Relaxed structures from a DFT study of Si substituting for Hf at the (-111) twin boundary in monoclinic HfO2

They can include metastable forms and reference structures, such as a clean host or a free molecule. Learned potentials proposed many of the starting structures, and made any amorphous part.

A slab (119 Hf, 240 O and 1 Si atoms), relaxed in r2SCAN:
360
Lattice="10.2331 -6.5272 0 9.9524 6.5272 0 0 0 43.8" pbc="T T F"
O 16.012 -1.035 6.161
O 8.448 -4.162 6.295
O 11.955 2.399 6.456
O 5.289 2.784 6.532
Si 6.346 4.071 6.621
O 7.74 3.23 6.674
O 11.615 -3.24 6.79
O 10.547 -6.031 6.879
O 14.906 3.361 6.927
O 10.186 0.03 7.045
O 3.526 0.144 7.017
Hf 10.228 2.469 7.381
Hf 10.01 -4.305 7.511
Hf 13.583 -4.284 7.47
Hf 6.916 -3.994 7.464
O 6.529 0.275 7.489
O 10.429 4.369 7.476
O 7.12 -2.055 7.59
O 13.105 0.241 7.609
O 13.656 -2.243 7.715
Hf 11.707 -1.367 7.684
Hf 5.054 -1.252 7.66
Hf 14.895 -0.674 7.896
Hf 1.623 -0.608 7.858
Hf 13.305 2.332 7.871
Hf 8.476 -0.565 7.971
Hf 6.654 2.126 8.2
O 16.413 -2.181 8.335
O 9.839 -2.096 8.445
O 15.419 1.266 8.381
O 13.128 4.494 8.408
O 8.594 1.453 8.62
O 12.128 -5.075 8.696
O 8.321 -4.504 8.844
O 4.692 1.934 8.954
O 11.406 2.188 8.955
O 5.341 -1.456 9.611
O 12.022 -1.546 9.657
O 8.538 4.792 9.686
O 1.372 -0.827 9.947
O 8.142 -0.815 10.011
O 14.842 -0.829 9.984
O 13.633 2.504 10.1
O 6.832 2.493 10.256
O 10.351 -3.927 10.395
Hf 3.388 -1.779 10.512
Hf 16.965 -1.757 10.464
Hf 10.13 -1.825 10.569
O 10.305 0.26 10.702
O 17.044 0.267 10.669
Hf 11.828 -5.34 10.782
O 6.483 -3.773 10.815
O 3.544 0.222 10.811
Hf 15.126 1.164 10.759
Hf 8.426 -4.693 10.917
Hf 8.412 1.173 10.881
O 13.178 -3.79 11.037
Hf 4.855 1.804 11.03
Hf 11.638 1.808 10.95
O 9.693 2.697 11.146
Hf 6.624 -1.765 11.244
Hf 13.375 -1.777 11.24
Hf 9.803 4.752 11.163
O 9.874 -6.142 11.534
O 13.13 0.425 11.545
O 6.381 0.397 11.593
O 15.339 -2.69 11.723
O 11.876 3.821 11.7
O 8.555 -2.663 11.756
O 4.721 -2.027 12.072
O 11.441 -1.896 12.136
O 7.889 4.625 12.139
O 8.562 0.742 12.836
O 1.808 0.822 12.81
O 15.304 0.846 12.76
O 8.134 -4.953 13.136
O 4.629 1.566 13.187
O 11.372 1.555 13.167
O 6.849 -1.548 13.376
O 13.615 -1.531 13.359
O 10.092 4.98 13.369
Hf 10.12 -5.875 13.668
Hf 6.617 0.653 13.721
Hf 13.352 0.663 13.674
O 10.298 -3.835 13.831
O 6.811 2.683 13.814
O 13.528 2.684 13.836
Hf 15.11 -2.94 13.94
Hf 11.583 3.575 13.923
Hf 8.369 -2.955 13.958
Hf 4.88 -2.297 14.113
Hf 11.616 -2.294 14.127
Hf 8.122 4.24 14.114
O 2.94 -1.385 14.199
O 16.393 -1.381 14.249
O 9.663 -1.391 14.266
Hf 3.105 0.649 14.376
Hf 9.876 0.643 14.403
Hf 16.591 0.652 14.364
O 6.398 -3.691 14.691
O 13.127 -3.677 14.69
O 9.621 2.826 14.687
O 5.106 -0.285 14.899
O 11.851 -0.281 14.898
O 18.567 -0.269 14.891
O 1.176 0.555 15.272
O 7.92 0.565 15.291
O 14.653 0.554 15.251
O 5.066 3.133 15.941
O 11.786 3.157 15.933
O 8.564 -3.394 15.952
O 4.647 -2.587 16.297
O 11.379 -2.588 16.311
O 7.875 3.941 16.302
O 3.363 0.874 16.524
O 10.107 0.872 16.537
O 16.825 0.875 16.519
Hf 9.855 3.063 16.848
Hf 6.631 -3.468 16.855
Hf 13.364 -3.469 16.851
O 6.84 -1.433 16.886
O 13.575 -1.433 16.88
O 10.062 5.096 16.886
Hf 4.885 -0.567 17.072
Hf 11.622 -0.571 17.078
Hf 18.342 -0.566 17.068
Hf 1.393 0.118 17.263
Hf 8.126 0.113 17.274
Hf 14.857 0.117 17.25
O 9.658 -5.529 17.442
O 6.153 0.997 17.442
O 12.889 1 17.422
Hf 9.863 -3.484 17.516
Hf 6.36 3.043 17.508
Hf 13.083 3.045 17.501
O 2.911 -1.293 17.781
O 9.641 -1.296 17.789
O 16.369 -1.294 17.779
O 11.839 -4.383 18.086
O 8.334 2.144 18.084
O 15.063 2.144 18.079
O 7.904 -3.535 18.467
O 14.635 -3.535 18.462
O 11.13 2.988 18.457
O 5.131 -1.23 19.01
O 11.863 -1.227 19.012
O 8.353 5.302 19.009
O 1.184 -0.201 19.405
O 7.912 -0.201 19.411
O 14.641 -0.199 19.397
O 10.107 -3.273 19.646
O 6.602 3.254 19.642
O 13.33 3.253 19.636
Hf 3.098 -1.09 19.943
Hf 16.555 -1.087 19.941
Hf 9.828 -1.089 19.95
O 3.304 0.978 20.034
O 10.032 0.978 20.035
O 16.76 0.979 20.035
Hf 11.549 -4.688 20.227
Hf 8.042 1.841 20.227
Hf 14.771 1.841 20.221
Hf 8.246 -4.096 20.44
Hf 4.742 2.431 20.437
Hf 11.47 2.432 20.435
Hf 6.362 -1.134 20.607
Hf 13.097 -1.132 20.605
Hf 9.586 5.393 20.603
O 9.717 -5.587 20.757
O 6.21 0.941 20.757
O 12.942 0.941 20.753
O 6.292 -3.29 20.888
O 13.021 -3.29 20.888
O 9.515 3.237 20.887
O 8.392 -1.936 21.214
O 15.12 -1.935 21.204
O 11.616 4.585 21.202
O 4.415 -0.932 21.431
O 11.148 -0.931 21.432
O 17.873 -0.931 21.43
O 11.058 -3.904 22.237
O 7.554 2.622 22.236
O 14.281 2.622 22.235
O 8.172 -4.529 22.597
O 4.668 2 22.596
O 11.397 1.998 22.595
O 6.305 -1.441 22.823
O 13.038 -1.441 22.823
O 9.532 5.086 22.821
O 2.559 0.716 23.027
O 9.289 0.716 23.028
O 16.018 0.717 23.03
Hf 6.237 -3.651 23.078
Hf 12.967 -3.65 23.078
Hf 9.463 2.877 23.078
Hf 4.567 -0.09 23.289
Hf 11.297 -0.09 23.29
Hf 18.025 -0.091 23.289
Hf 1.356 -0.782 23.69
Hf 8.085 -0.784 23.687
Hf 14.814 -0.782 23.69
Hf 9.789 -3.692 23.803
O 3.276 -1.65 23.787
O 10.006 -1.651 23.788
O 16.734 -1.651 23.787
Hf 6.285 2.835 23.803
Hf 13.013 2.835 23.802
O 10.004 -5.853 24.137
O 6.5 0.674 24.136
O 13.229 0.674 24.137
O 7.804 -2.8 24.387
O 14.533 -2.8 24.389
O 11.028 3.727 24.387
O 11.752 -3.608 24.705
O 8.248 2.92 24.704
O 14.975 2.92 24.703
O 4.296 0.353 25.347
O 11.025 0.353 25.348
O 17.754 0.352 25.348
O 1.517 -0.477 25.732
O 8.246 -0.478 25.73
O 14.974 -0.477 25.732
O 9.556 -3.902 25.974
O 6.052 2.625 25.974
O 12.78 2.625 25.974
Hf 9.739 -6.09 26.258
Hf 6.235 0.437 26.257
Hf 12.963 0.438 26.258
O 6.076 -1.601 26.392
O 12.804 -1.601 26.392
O 9.3 4.926 26.392
Hf 8.024 -2.521 26.534
Hf 14.753 -2.521 26.535
Hf 11.248 4.006 26.534
Hf 11.51 -3.162 26.706
Hf 8.006 3.365 26.705
Hf 14.734 3.365 26.705
O 6.726 -4.05 26.87
O 13.455 -4.05 26.871
O 9.95 2.477 26.871
Hf 3.037 0.445 26.956
Hf 9.765 0.445 26.956
Hf 16.494 0.445 26.956
O 3.27 -1.746 27.276
O 9.998 -1.746 27.276
O 16.727 -1.747 27.276
O 11.278 -5.188 27.468
O 7.773 1.338 27.468
O 14.501 1.339 27.468
O 4.96 0.56 27.847
O 11.688 0.56 27.847
O 18.417 0.56 27.847
O 7.822 -2.084 28.528
O 14.55 -2.083 28.529
O 11.046 4.444 28.528
O 5.018 -2.894 28.899
O 11.747 -2.894 28.899
O 8.242 3.633 28.899
O 2.792 0.22 29.106
O 9.52 0.22 29.106
O 16.249 0.22 29.106
Hf 9.755 -1.975 29.427
Hf 16.483 -1.975 29.427
Hf 12.979 4.552 29.427
O 9.573 -4.009 29.56
O 6.068 2.519 29.559
O 12.796 2.519 29.56
Hf 11.518 -4.903 29.668
Hf 8.013 1.624 29.668
Hf 14.742 1.624 29.668
Hf 4.77 0.956 29.847
Hf 11.498 0.956 29.847
Hf 18.226 0.956 29.848
O 10.214 -6.458 29.961
O 6.709 0.069 29.961
O 13.437 0.069 29.961
Hf 6.529 -1.96 30.11
Hf 13.258 -1.96 30.11
Hf 9.753 4.567 30.11
O 6.77 -4.161 30.423
O 13.499 -4.161 30.423
O 9.994 2.366 30.423
O 4.539 -1.049 30.627
O 11.268 -1.049 30.627
O 17.996 -1.049 30.627
O 8.458 -1.84 31.002
O 15.187 -1.84 31.002
O 11.682 4.687 31.002
O 11.336 -4.54 31.681
O 7.831 1.988 31.681
O 14.56 1.988 31.681
O 8.509 -5.294 32.045
O 5.004 1.234 32.045
O 11.733 1.234 32.045
O 6.286 -2.208 32.25
O 13.015 -2.208 32.251
O 9.51 4.319 32.25
Hf 13.264 -4.393 32.549
Hf 9.759 2.134 32.549
Hf 16.488 2.134 32.55
O 2.834 0.116 32.716
O 9.563 0.116 32.716
O 16.291 0.116 32.716
Hf 4.78 -0.799 32.824
Hf 11.509 -0.799 32.824
Hf 18.237 -0.799 32.824
Hf 8.254 -1.424 33.024
Hf 14.983 -1.424 33.024
Hf 11.478 5.103 33.024
O 10.204 -2.365 33.096
O 6.699 4.163 33.096
O 13.428 4.163 33.096
Hf 10.028 -4.408 33.25
Hf 6.524 2.119 33.25
Hf 13.252 2.119 33.25
O 6.734 -0.056 33.572
O 13.463 -0.056 33.572
O 9.958 6.471 33.572
O 8.033 -3.48 33.796
O 14.762 -3.48 33.796
O 11.257 3.047 33.796
O 11.984 -4.19 34.175
O 8.479 2.337 34.175
O 15.207 2.337 34.175
O 4.55 -0.414 34.813
O 11.279 -0.414 34.813
O 18.007 -0.414 34.813
O 8.481 -1.231 35.151
O 15.21 -1.231 35.152
O 11.705 5.296 35.152
O 9.782 -4.655 35.352
O 6.277 1.872 35.352
O 13.006 1.872 35.352
Hf 8.324 -3.212 35.851
Hf 15.052 -3.212 35.851
Hf 6.475 -0.276 35.882
Hf 13.203 -0.276 35.882
Hf 11.547 3.315 35.851
Hf 9.699 6.251 35.882
Hf 11.747 -3.922 36.138
Hf 8.242 2.605 36.138
Hf 14.971 2.605 36.138
O 6.396 -2.333 36.164
O 13.125 -2.333 36.164
O 9.62 4.194 36.164
Hf 3.359 -0.292 36.407
Hf 10.088 -0.292 36.407
Hf 16.816 -0.292 36.407
O 3.507 1.818 36.362
O 10.235 1.818 36.362
O 16.964 1.818 36.362
O 10.107 -2.523 36.746
O 6.602 4.004 36.746
O 13.33 4.004 36.746
O 1.354 0.662 36.855
O 8.083 0.662 36.855
O 14.811 0.662 36.855
O 5.111 -0.186 37.3
O 11.839 -0.186 37.3
O 18.568 -0.186 37.3

A slab (120 Hf and 240 O atoms), relaxed in r2SCAN:
360
Lattice="10.2331 -6.5272 0 9.9524 6.5272 0 0 0 43.8" pbc="T T F"
O 8.705 -4.096 6.49
O 5.2 2.431 6.49
O 11.929 2.432 6.49
O 11.677 -3.247 6.935
O 8.173 3.281 6.935
O 14.901 3.28 6.935
O 3.467 0.098 7.044
O 10.196 0.098 7.043
O 16.924 0.099 7.044
Hf 6.953 -4.199 7.382
Hf 13.681 -4.199 7.382
O 7.101 -2.087 7.42
O 13.83 -2.088 7.421
Hf 10.177 2.328 7.382
O 10.325 4.439 7.422
O 9.989 -6.24 7.63
O 6.484 0.287 7.631
O 13.213 0.287 7.63
Hf 5.108 -1.303 7.651
Hf 11.837 -1.303 7.651
Hf 8.332 5.224 7.651
Hf 10.069 -4.183 7.909
Hf 1.685 -0.593 7.938
Hf 8.413 -0.593 7.937
Hf 15.141 -0.592 7.938
Hf 6.564 2.344 7.909
Hf 13.293 2.344 7.909
O 9.871 -2.035 8.435
O 16.6 -2.035 8.435
O 13.095 4.492 8.435
O 12.076 -5.139 8.639
O 8.571 1.389 8.639
O 15.299 1.389 8.639
O 8.142 -4.314 8.979
O 4.638 2.212 8.979
O 11.367 2.212 8.979
O 5.346 -1.576 9.612
O 12.074 -1.576 9.612
O 8.57 4.951 9.612
O 1.394 -0.863 9.992
O 8.123 -0.863 9.992
O 14.852 -0.863 9.992
O 10.328 -3.964 10.217
O 6.824 2.563 10.217
O 13.553 2.563 10.217
Hf 3.388 -1.789 10.538
Hf 10.117 -1.789 10.538
Hf 16.845 -1.789 10.538
O 3.565 0.255 10.686
O 10.294 0.255 10.687
O 17.022 0.255 10.687
Hf 11.849 -5.333 10.765
Hf 8.344 1.194 10.765
Hf 15.073 1.194 10.765
Hf 8.375 -4.708 10.967
Hf 4.87 1.82 10.966
Hf 11.599 1.819 10.966
O 6.426 -3.794 11.082
O 13.155 -3.794 11.082
O 9.65 2.733 11.082
Hf 6.627 -1.775 11.239
Hf 13.355 -1.775 11.239
Hf 9.85 4.752 11.238
O 9.882 -6.117 11.536
O 6.378 0.41 11.536
O 13.106 0.41 11.536
O 8.598 -2.675 11.745
O 15.326 -2.676 11.745
O 11.822 3.852 11.745
O 4.696 -1.911 12.105
O 11.424 -1.912 12.105
O 7.92 4.615 12.106
O 1.822 0.765 12.787
O 8.55 0.765 12.787
O 15.279 0.764 12.787
O 8.134 -4.965 13.162
O 4.629 1.562 13.162
O 11.358 1.562 13.162
O 6.861 -1.545 13.366
O 13.59 -1.545 13.366
O 10.085 4.982 13.366
Hf 10.124 -5.872 13.677
Hf 6.619 0.656 13.677
Hf 13.348 0.656 13.677
O 10.305 -3.84 13.803
O 6.8 2.687 13.803
O 13.529 2.687 13.803
Hf 8.364 -2.957 13.947
Hf 15.093 -2.957 13.947
Hf 11.588 3.57 13.947
Hf 4.883 -2.294 14.113
Hf 11.612 -2.294 14.113
Hf 8.107 4.233 14.113
O 2.93 -1.395 14.249
O 9.659 -1.395 14.249
O 16.387 -1.395 14.249
Hf 3.116 0.643 14.364
Hf 9.844 0.643 14.364
Hf 16.573 0.643 14.364
O 6.392 -3.693 14.682
O 13.12 -3.693 14.682
O 9.616 2.834 14.682
O 5.108 -0.284 14.887
O 11.837 -0.284 14.887
O 18.565 -0.284 14.887
O 1.178 0.565 15.265
O 7.906 0.565 15.265
O 14.635 0.565 15.265
O 8.563 -3.404 15.939
O 5.058 3.123 15.939
O 11.787 3.123 15.939
O 4.645 -2.596 16.295
O 11.373 -2.596 16.295
O 7.868 3.931 16.295
O 3.362 0.866 16.519
O 10.09 0.866 16.519
O 16.819 0.866 16.519
Hf 6.627 -3.477 16.846
Hf 13.355 -3.478 16.846
Hf 9.851 3.05 16.846
O 6.839 -1.441 16.868
O 13.567 -1.441 16.868
O 10.063 5.086 16.868
Hf 4.882 -0.574 17.06
Hf 11.611 -0.574 17.06
Hf 18.339 -0.574 17.061
Hf 1.392 0.107 17.254
Hf 8.12 0.107 17.254
Hf 14.849 0.107 17.254
O 9.655 -5.538 17.433
O 6.151 0.989 17.433
O 12.879 0.989 17.433
Hf 9.86 -3.492 17.504
Hf 6.356 3.035 17.504
Hf 13.084 3.035 17.504
O 2.908 -1.304 17.775
O 9.636 -1.304 17.775
O 16.365 -1.304 17.775
O 11.835 -4.391 18.078
O 8.33 2.136 18.077
O 15.059 2.136 18.078
O 7.901 -3.542 18.456
O 14.629 -3.542 18.456
O 11.125 2.985 18.456
O 5.129 -1.237 19
O 11.857 -1.237 19
O 8.353 5.29 19
O 1.181 -0.209 19.395
O 7.909 -0.209 19.395
O 14.638 -0.209 19.395
O 10.103 -3.282 19.636
O 6.598 3.245 19.636
O 13.327 3.245 19.636
Hf 3.095 -1.097 19.936
Hf 9.824 -1.097 19.936
Hf 16.552 -1.097 19.936
O 3.3 0.97 20.027
O 10.028 0.97 20.027
O 16.757 0.97 20.027
Hf 11.545 -4.696 20.219
Hf 8.04 1.831 20.219
Hf 14.768 1.831 20.219
Hf 8.243 -4.104 20.431
Hf 4.738 2.423 20.431
Hf 11.467 2.423 20.431
Hf 6.36 -1.142 20.595
Hf 13.089 -1.142 20.595
Hf 9.584 5.385 20.595
O 9.714 -5.596 20.749
O 6.209 0.932 20.749
O 12.938 0.932 20.749
O 6.289 -3.299 20.88
O 13.017 -3.299 20.88
O 9.513 3.229 20.88
O 8.388 -1.944 21.198
O 15.117 -1.944 21.199
O 11.612 4.583 21.198
O 4.414 -0.94 21.422
O 11.143 -0.94 21.422
O 17.871 -0.94 21.422
O 11.055 -3.913 22.229
O 7.55 2.615 22.229
O 14.279 2.615 22.229
O 8.17 -4.536 22.588
O 4.665 1.991 22.588
O 11.394 1.991 22.588
O 6.304 -1.448 22.814
O 13.033 -1.448 22.814
O 9.528 5.079 22.814
O 2.558 0.709 23.018
O 9.286 0.709 23.018
O 16.015 0.709 23.018
Hf 6.235 -3.658 23.07
Hf 12.964 -3.658 23.07
Hf 9.459 2.87 23.07
Hf 4.565 -0.098 23.28
Hf 11.294 -0.098 23.28
Hf 18.022 -0.098 23.28
Hf 1.354 -0.79 23.68
Hf 8.083 -0.79 23.68
Hf 14.811 -0.79 23.68
Hf 9.787 -3.699 23.795
O 3.274 -1.658 23.779
O 10.003 -1.658 23.779
O 16.731 -1.658 23.779
Hf 6.282 2.828 23.795
Hf 13.011 2.828 23.795
O 10.003 -5.861 24.128
O 6.498 0.667 24.128
O 13.226 0.667 24.128
O 7.802 -2.807 24.379
O 14.531 -2.807 24.379
O 11.026 3.72 24.379
O 11.75 -3.615 24.696
O 8.245 2.912 24.696
O 14.973 2.912 24.696
O 4.294 0.346 25.339
O 11.023 0.346 25.339
O 17.751 0.346 25.339
O 1.515 -0.484 25.722
O 8.244 -0.484 25.722
O 14.972 -0.484 25.722
O 9.554 -3.909 25.966
O 6.049 2.618 25.966
O 12.778 2.618 25.966
Hf 9.737 -6.097 26.249
Hf 6.233 0.431 26.249
Hf 12.961 0.431 26.249
O 6.074 -1.608 26.383
O 12.802 -1.608 26.383
O 9.298 4.92 26.383
Hf 8.023 -2.527 26.526
Hf 14.751 -2.527 26.526
Hf 11.247 4 26.526
Hf 11.509 -3.169 26.697
Hf 8.004 3.358 26.697
Hf 14.732 3.358 26.697
O 6.725 -4.057 26.862
O 13.453 -4.057 26.862
Hf 3.035 0.438 26.947
Hf 9.763 0.438 26.947
Hf 16.492 0.438 26.947
O 9.949 2.471 26.862
O 3.268 -1.753 27.267
O 9.997 -1.753 27.267
O 16.725 -1.753 27.267
O 11.276 -5.195 27.459
O 7.771 1.332 27.459
O 14.5 1.332 27.459
O 4.958 0.553 27.838
O 11.687 0.553 27.838
O 18.415 0.553 27.838
O 7.82 -2.089 28.52
O 14.549 -2.089 28.52
O 11.044 4.438 28.52
O 5.017 -2.9 28.891
O 11.745 -2.9 28.891
O 8.241 3.627 28.891
O 2.791 0.214 29.097
O 9.519 0.214 29.097
O 16.247 0.214 29.097
Hf 9.754 -1.981 29.418
Hf 16.482 -1.981 29.418
Hf 12.977 4.546 29.418
O 9.571 -4.015 29.55
O 6.067 2.513 29.55
O 12.795 2.513 29.55
Hf 11.517 -4.909 29.659
Hf 8.012 1.618 29.659
Hf 14.74 1.618 29.659
Hf 4.768 0.95 29.838
Hf 11.497 0.95 29.838
Hf 18.225 0.95 29.838
O 10.212 -6.464 29.953
O 6.708 0.063 29.953
O 13.436 0.063 29.953
Hf 6.528 -1.966 30.101
Hf 13.257 -1.966 30.101
Hf 9.752 4.561 30.101
O 6.769 -4.167 30.414
O 13.498 -4.167 30.414
O 9.993 2.36 30.414
O 4.538 -1.055 30.618
O 11.267 -1.055 30.618
O 17.995 -1.055 30.618
O 8.457 -1.846 30.993
O 15.186 -1.846 30.993
O 11.681 4.681 30.993
O 11.335 -4.545 31.672
O 7.83 1.982 31.672
O 14.559 1.982 31.672
O 8.508 -5.299 32.036
O 5.003 1.228 32.036
O 11.732 1.228 32.036
O 6.285 -2.213 32.242
O 13.014 -2.213 32.242
O 9.509 4.314 32.242
Hf 13.263 -4.399 32.541
Hf 9.759 2.128 32.541
Hf 16.487 2.128 32.541
O 2.833 0.11 32.707
O 9.562 0.11 32.707
O 16.29 0.11 32.707
Hf 4.779 -0.805 32.815
Hf 11.508 -0.805 32.815
Hf 18.236 -0.805 32.815
Hf 8.253 -1.43 33.015
Hf 14.982 -1.43 33.015
Hf 11.477 5.097 33.015
O 10.203 -2.37 33.088
O 6.698 4.157 33.088
O 13.427 4.157 33.088
Hf 10.027 -4.413 33.242
Hf 6.523 2.114 33.242
Hf 13.251 2.114 33.242
O 6.734 -0.062 33.564
O 13.462 -0.062 33.564
O 9.957 6.465 33.563
O 8.032 -3.486 33.787
O 14.761 -3.486 33.787
O 11.256 3.041 33.787
O 11.983 -4.196 34.167
O 8.478 2.332 34.167
O 15.207 2.332 34.167
O 4.55 -0.419 34.804
O 11.278 -0.419 34.804
O 18.007 -0.419 34.804
O 8.481 -1.236 35.143
O 15.209 -1.236 35.143
O 11.705 5.291 35.143
O 9.781 -4.661 35.343
O 6.276 1.866 35.343
O 13.005 1.866 35.343
Hf 8.323 -3.217 35.842
Hf 15.051 -3.217 35.842
Hf 11.547 3.31 35.842
Hf 6.474 -0.282 35.873
Hf 13.203 -0.282 35.873
Hf 9.698 6.245 35.873
Hf 11.746 -3.927 36.129
Hf 8.242 2.6 36.129
Hf 14.97 2.6 36.129
O 6.396 -2.338 36.155
O 13.124 -2.338 36.155
O 9.619 4.189 36.155
Hf 3.358 -0.297 36.399
Hf 10.087 -0.297 36.399
Hf 16.815 -0.297 36.399
O 3.506 1.813 36.353
O 10.235 1.813 36.353
O 16.963 1.813 36.353
O 10.106 -2.528 36.737
O 6.601 3.999 36.737
O 13.33 3.999 36.737
O 1.354 0.657 36.846
O 8.082 0.657 36.846
O 14.811 0.657 36.846
O 5.11 -0.191 37.292
O 11.838 -0.191 37.292
O 18.567 -0.191 37.292
